Task: estimate the PBE0-D3(BJ) result for the gas-phase reaction GaCl2(OMe) → GaCl(OMe) + Cl.
Answer: Ga-Cl bond distance to the departing ligand in the reactant complex 2.115 Å, cumulative Wiberg-Mayer bond order of the leaving ligand to the remaining fragment 0.97, relaxed force constant (1/compliance constant) of the scissile bond 253 N/m, Bader charge of the leaving ligand in the reactant -0.56 e and vertical bond dissociation energy, electronic energy only 414 kJ/mol

Q: What does PBE0-D3(BJ) give for the gas-phase reaction Ga(SiH3)Cl2 → Ga(SiH3)Cl + Cl?
A: The Ga-Cl bond distance to the departing ligand in the reactant complex is 2.136 Å, the cumulative Wiberg-Mayer bond order of the leaving ligand to the remaining fragment is 0.98, the relaxed force constant (1/compliance constant) of the scissile bond is 232 N/m, the Bader charge of the leaving ligand in the reactant is -0.59 e and the vertical bond dissociation energy, electronic energy only is 424 kJ/mol.

Task: estimate the PBE0-D3(BJ) result for the gas-phase reaction GaCl(NMe2)2 → Ga(NMe2)2 + Cl.
Answer: Ga-Cl bond distance to the departing ligand in the reactant complex 2.145 Å, cumulative Wiberg-Mayer bond order of the leaving ligand to the remaining fragment 0.93, relaxed force constant (1/compliance constant) of the scissile bond 225 N/m, Bader charge of the leaving ligand in the reactant -0.62 e and vertical bond dissociation energy, electronic energy only 455 kJ/mol

Q: What does PBE0-D3(BJ) give for the gas-phase reaction GaCl2(OtBu) → GaCl(OtBu) + Cl?
A: The Ga-Cl bond distance to the departing ligand in the reactant complex is 2.120 Å, the cumulative Wiberg-Mayer bond order of the leaving ligand to the remaining fragment is 0.95, the relaxed force constant (1/compliance constant) of the scissile bond is 248 N/m, the Bader charge of the leaving ligand in the reactant is -0.57 e and the vertical bond dissociation energy, electronic energy only is 412 kJ/mol.

Q: What does PBE0-D3(BJ) give for the gas-phase reaction GaCl(NH2)2 → Ga(NH2)2 + Cl?
A: The Ga-Cl bond distance to the departing ligand in the reactant complex is 2.136 Å, the cumulative Wiberg-Mayer bond order of the leaving ligand to the remaining fragment is 0.94, the relaxed force constant (1/compliance constant) of the scissile bond is 236 N/m, the Bader charge of the leaving ligand in the reactant is -0.62 e and the vertical bond dissociation energy, electronic energy only is 453 kJ/mol.